Simulation summary

compound, symmetry, case, method, remark, result
trigonal MoSSe, "P-3m1, no. 164", "sheet, 5 layers", PBE0@PBE, doubtful, ionization potential (IP) 5.27 eV
(010) orthorhombic SrCaSi surface, "Pnma, no. 62", 9.8 Å film, HSE06@PBE, -, E_vac − E_CBM 2.34 eV
tetragonal MoGeSi, "I4mm, no. 107", -, PET-OMAD-S (machine-learned potential), -, ΔHf -0.40 eV per atom
monoclinic K3TaNb2O9, "Cm, no. 8", "nitrogen replacing oxygen (site 6 of 6), 5.56% N", PBE, doubtful, theoretical largest gap near EF 0.969 eV; theoretical occupied-unoccupied gap 0.171 eV
(010) orthorhombic TiCrO4 surface, "Cmmm, no. 65", 13.0 Å film, WC, -, average DOS within approximately ±0.2 eV of the Fermi level 0.293 states/eV per atom; spin polarisation near the Fermi level 100 %; largest atomic spin magnetic moment 2.197 Bohr magnetons
NbMo5, -, "(100) film, about 8 Å thick ({111} on the underlying cubic axes), with Re for the outermost Mo", r2SCAN+SOC, -, WF 4.45 eV
(11-20) trigonal TaNbC surface, "P3m1, no. 156", 6.2 Å film, PET-MAD-S 1.6 (machine-learned potential), -, surface energy per unit area 3.58 J/m^2
rhombohedral Ge4Si, "R-3m, no. 166", -, r2SCAN, -, cell length a 3.973 Å; c-axis lattice parameter 48.70 Å
(110) zircon-type ScAsO4 surface, -, 4.8 Å film, PBE, -, mean nearest-neighbour distance 1.791 Å; separation of the film's two opposite outermost atomic planes 4.393 Å; shortest interatomic contact 1.716 Å
orthorhombic PtPdSi2, "Pmc2_1, no. 26", "neutral missing platinum atom, under -2% of biaxial strain in the (001) plane (on the ordered crystal's own axes), 32-atom cell", LDA, -, average DOS within approximately ±0.4 eV of the Fermi level 0.247 states/eV per atom
monoclinic SnSi5Ge5C, "Pm, no. 6", -, LAK, -, average DOS within approximately ±0.4 eV of the Fermi level 0.080 states/eV per atom
rhombohedral NiSb2Te4, "R-3m, no. 166", "sheet, 1 layer", rev-vdW-DF2, -, average DOS within approximately ±0.2 eV of the Fermi level 0.707 states/eV per atom
tetragonal LiMnAs, "P4/nmm, no. 129", "neutral missing arsenic atom, 24-atom cell, from the pure elements", PBEsol, not the ground state, formation enthalpy 3.31 eV
(110) CsCl-type MnRh surface, -, 12.7 Å film, r2SCAN+rVV10, -, WF 4.52 eV
orthorhombic Ge2SnSiO8, "Pmmm, no. 47", -, PBEsol, -, "orientationally averaged electronic relative permittivity εr,∞ 4.281"
Ruddlesden-Popper Ba2PbO4, I4/mmm, "(001) surface, 6.7 Å film", PBE, -, mean nearest-neighbour distance 2.385 Å; separation of the film's two opposite outermost atomic planes 4.318 Å; shortest interatomic contact 2.159 Å